{"formula": "BF5LiNa", "sg": "C2/c", "xc": "DFT-r2SCAN", "remark": "doubtful: the cell and its end members may not have kept one structure", "alloy formation enthalpy from the I41/amd parent compounds Li2BF5 and Na2BF5 [meV/atom]": -0.830}